Calculated properties

Within vdW-DF-cx, LiSnN (R3m, no. 160) is found to have a volume of 15 A^3/atom.